DFT results

Formula & Symmetry & Functional & Relative energy vs. the C2/c polymorph [meV per atom] \\
\hline
SiO2 & P6222 & PBEsol & 8.80 \\